Calculated properties

HSE06@PBE predicts that a sheet of ZrHf2S2Se4 (strained +2% along both in-plane axes) has an electron affinity of 4.6 eV.
rev-vdW-DF2 predicts that a sheet of Ge2SeTe has an electron affinity of 3.9 eV.
LDA gives a sheet of Sn2SSe (on the lattice of Ge2SSe) an electron affinity of 3.4 eV.
PBEsol gives a sheet of HfS2 (hafnium(IV) sulfide) an electron affinity of 5.2 eV.
PBE predicts that a sheet of ZrPtSe4 has an electron affinity of 5.0 eV.
HSE06@PBE gives a sheet of GaS an electron affinity of 3.2 eV.
PBE gives a sheet of In2Te3 (indium sesquitelluride) an electron affinity of 4.1 eV.
PBEsol gives a sheet of InSb3Se6 (remark: doubtful) an electron affinity of 4.7 eV.